Simulation summary

r²SCAN run on FeScSi(001) slab (Pnma, #62), outermost layer Sc, subsurface Si finished: γ_surf = 2.0 J m-2
r2SCAN with HSE06 band edges run on CaCN2 (calcium cyanamide) (R-3m, #166), N_i center finished: ZPL energy for electron capture by the 0 charge state = 2.82 eV, E_rel (e⁻ capture at q = 0) = 1.43 eV, avg. phonon energy (e⁻ capture at q = 0) = 91 meV, lower limit on the Huang–Rhys factor for electron capture by a center of charge 0 = 15.8, classical electron capture barrier for charge state 0 = 0.33 eV, luminescence peak if a centre of charge 0 captures an electron radiatively = 1.38 eV
RPA+ on HSE06's orbitals run on rock-salt potassium bromide, cation–anion Schottky pair finished: unbound formation energy (fully charged constituents) = 2.36 eV
r²SCAN run on SrMg4Au (Pmma), (101) surface, ending in half a plane of Mg over Sr finished: γ_surf = 0.7 J m-2
r²SCAN run on InV0.75P0.25O4 (Cmcm, #63), configurationally random alloy finished: mean nearest-neighbor V–O bond distance = 1.71 angstrom, mean nearest-neighbor P–O bond distance = 1.55 angstrom
DD-RSH-CAM run on NdGa3(BO3)4 (R32), N on O's site, site 9e at 0.59 0 0.5 (remark: 4f levels left out) finished: charge-state transition level (−/0) referenced to the VBM = 3.76 eV, charge-state transition level (−/0) under the CBM = 4.77 eV
r2SCAN+rVV10 run on CdAg2GeTeSe3(110) slab (Cm, #8), outermost layer half a plane of Se, subsurface Ag and Se, from the bulk band edges finished: CBM depth below vacuum = 5.6 eV
r2SCAN+rVV10 with HSE06 band edges run on Sr3TeS2 (Immm, #71), Te_S center, growth conditions most conducive to defect formation finished: defect formation energy at mid-gap = 0.16 eV